PET-OMAD-S (machine-learned potential) run on 2H-Ag, Mg_Ag defect, 1 out of 36 finished: substitutional energy = -0.66 eV
DFT-LDA run on GaN (Cmc21, no. 36), C_N defect, 6.25% C doping, -1.5% biaxial strain in the (11-20) plane finished: calculated width of the largest electronic gap close to EF = 2.122 eV, calculated energy gap between occupied and unoccupied states = 0.000 eV; vs observed: undoped GaN (wurtzite, P63mc): band gap 3.4 eV (at Γ)
r²SCAN run on C15 Cr2Nb finished: average DOS within approximately ±0.4 eV of the Fermi level = 0.940 states/eV per atom
GGA-PBEsol run on zinc-blende GaP (F-43m), Si substituting for Ga, 25% Si finished: a = 5.402 Å, average bond length at the dopant site (4 nearest neighbors) = 2.291 Å, relative variation of the volume per atom = -2.028 %
PET-MAD-S 1.6 (machine-learned potential) run on ZrTiN2 (R-3m), neutral Zr vacancy, 28-atom cell, from the pure elements finished: defect formation energy = 2.59 eV
DFT-LDA run on rock-salt ZrN, (001) surface plane, 11.5 Å thick film finished: vacuum work function = 2.72 eV; vs observed: ZrN (Fm-3m): work function 3.9 eV
GGA-PBEsol run on Si6Ge3CSn2 (P1), neutral Ge vacancy (next to 1 C), 36-atom cell, from the pure elements finished: defect formation energy = 0.84 eV
GGA-PBEsol run on Li4Ag2InBi (R3m), neutral Bi-on-Li antisite (site 4 of 4), 32-atom cell, from the pure elements finished: defect formation energy = 1.20 eV
PBE+D3(BJ) run on Zn2SeTe (P3m1) finished: electron effective mass = 0.08 m₀
GGA-PBE run on WIr3O8 (Immm), Bi substituting for Ir (site 1 of 2), 1 in 6 finished: average DOS within approximately ±0.4 eV of the Fermi level = 0.416 states/eV per atom
r2SCAN+D3(BJ) run on Ta2AsP (Pc) finished: volume = 16.3 Å³/atom
GGA-PBEsol run on InAl2N2P (P3m1), C substituting for N (next to 3 Al and 1 In), 12.5% C finished: average DOS within approximately ±0.4 eV of the Fermi level = 0.090 states/eV per atom